Computed values

compound; space group; case; functional; remark; result
slab model of the orthorhombic Pca21 ZrO2 (011) surface (free-standing, 8 cation layers); -; polar axis c, at -1.5% biaxial strain, with 1 × (OH⁻ added on the positive face and H⁺ added on the negative face) per 37 Å² cell; one-shot HSE06 on r²SCAN+rVV10 orbitals and geometries; "not checked against measurements; sensitive to the arrangement of H; the k-mesh can miss a band edge"; "ionisation energy (polarization's positive face) 7.62 eV; ionisation energy (polarization's negative face) 6.74 eV; electron affinity (polarization's positive face) 2.45 eV; electron affinity (polarization's negative face) 1.57 eV; calculated band gap (counting any surface states) 5.17 eV"
chlorine interstitial defect in amorphous In-Ga-Zn oxide of metal composition In:Ga:Zn = 1:1:4; -; at a site where it rests at charge -1 as a chloride ion, with Cl bonded to Zn at 2.49 Å, Zn at 2.59 Å, Zn at 2.60 Å, Fermi level at the conduction band minimum, against ½Cl2; DFT-HSE06; "a learned potential made the glass; not checked against measurements; one site in one model"; formation energy (charge -1) -0.84 eV
loss of a C atom from CCHC(C)CHC* to the Ru(10-11) surface, leaving CCHCCHC* + C*; -; -; r²SCAN+rVV10//rev-vdW-DF2; not checked against measurements; reaction energy (each species adsorbed separately) -0.23 eV
amorphous Si3N4 with 4.3 NH2 and 4.3 NH per 100 Å² of surface; -; "bis(ethylcyclopentadienyl)ruthenium adsorbed on a full inhibitor layer of acetic acid (bound by AcOH + NH2* → C2H3O2* + NH3; 4.3 per nm²), 1.16 nm² cell"; ωB97M-V//r²SCAN+rVV10; "not checked against measurements; one patch of a glass that a learned potential made; the slab has a lower form"; molecular adsorption energy (negative if bound) -0.99 eV
imidazole adsorbed on hydroxylated α-Al2O3(0001), with 15.3 bridging OH per nm²; -; coverage 0.73 per nm², intact; r²SCAN+rVV10; -; "deformation energy of the surface 0.07 eV; deformation energy of the adsorbate 0.04 eV; interaction energy of the deformed adsorbate and surface -0.80 eV; nonlocal dispersion term of the adsorption energy -0.28 eV"
bare TiN(100); -; "MoO2Cl2 adsorbed on a full inhibitor layer of 1,3-dimethylimidazol-2-ylidene (bound by IMe → C5H7N2* + ½ H2; 3.4 per nm²), 1.78 nm² cell"; transition-state theory on r²SCAN+rVV10; "not checked against measurements; its electronic state is in doubt; with estimated vibrations"; "Arrhenius activation energy of molecular desorption (400 °C) 3.65 eV; log10 of the prefactor of molecular desorption in s⁻¹ (400 °C) 19.1; log10 of the rate constant of molecular desorption in s⁻¹ (250 °C) -16.0; log10 of the rate constant of molecular desorption in s⁻¹ (400 °C) -8.2; log10 of the rate constant of molecular desorption in s⁻¹ (550 °C) -3.2"
amorphous Ga2O3; -; "H atom (neighbours Ga at 1.62 Å (which has 4 O), Ga at 1.96 Å (4 O); nearest O at 2.41 and 2.41 Å) at interstitial H (charge -1; as H on metal; nearest metals Ga at 1.6 Å, Ga at 2.0 Å, Ga at 2.7 Å, Ga at 2.8 Å and Ga at 3.2 Å)"; LAK on r²SCAN geometries; "such values missed their lab check, which had only other elements; a learned potential made the glass; usually not the lowest form at this charge"; "quadrupole coupling C_Q of ²H 0.054 MHz; field-gradient asymmetry η 0.56"
the aqueous equilibrium [Ga(H2O)6]³⁺ + CHN4⁻ ⇌ [Ga(CHN4)(H2O)5]²⁺ + H2O; -; ligand, in any protonation state: tetrazolate; ωB97M-V/C-PCM//B3LYP-D4 with no outer waters; the same calculation in ωB97M-V/SMD missed its lab check; log10 of the binding constant at 25 °C 14.5
orthorhombic As2 Nb1 Ni1; Pnma, orthorhombic; r2SCAN structure, axes b < a < c; r²SCAN + Boltzmann transport with a constant mean free path; "this method missed its lab check; the bands' parts of the mean Hall coefficient nearly cancel, so unequal scattering could change even its sign"; "apparent carrier density from the size of the mean Hall coefficient at 295 K 2.39 ×10²² cm⁻³; Hall mobility at 295 K per nm of mean free path 1.06 cm²/(V s)"
thermal ALD of IrSi on Si-terminated IrSi(011) (axes b < a < c) from Ir(acac)(CO)2, then SiH4, then H2; -; doses: 10 Pa for 2 s then 100 Pa for 10 s then 100 Pa for 10 s, with 5 s purges, acac: acetylacetonate; a mean-field microkinetic model on RPBE//rev-vdW-DF2 (worse than guessing on published processes); "this model missed its lab check; growth from the precursor alone may be false; the precursor already loosens a ligand as it lands; the model has no sink for the precursor's carbon, so any that stays limits growth; saturation is unsure, as dense layers rebuild the surface; self-limited growth, off the film's composition, with solid SiO2 favoured"; "net Ir growth per cycle (300 °C) 1.6 atoms/nm²; net Si growth per cycle (300 °C) 2.4 atoms/nm²"
In-Ga-Zn oxide (amorphous, 4:1:1 metal atomic ratio); -; "In atom (with a share of the trapped electrons; neighbours O at 2.14, 2.23 and 2.27 Å; nearest metal In at 2.88 Å; 3.55 Å from the defect) at interstitial H (charge -1; as a hydroxyl; nearest metals Zn at 2.2 Å, In at 2.4 Å, In at 2.6 Å, Ga at 2.7 Å and Zn at 3.2 Å)"; LAK on r²SCAN geometries; "such values missed their lab check, which had only other elements; a learned potential made the glass; the structure isn't a minimum in HSE06; metals trap two of the electrons, and in HSE06 such forms are almost never as stable as charge +1; includes a lasting rearrangement of the glass"; "quadrupole coupling C_Q of ¹¹⁵In -273 MHz; field-gradient asymmetry η 0.49"
the reaction Mo(OH)Cl4* → MoOCl4* + H* on Si-terminated hexagonal MoSi2(10-11); -; -; optB88-vdW//rev-vdW-DF2; "the same calculation in rev-vdW-DF2 missed its lab check; the surface itself rearranges"; activation barrier from the adsorbed reactant 0.95 eV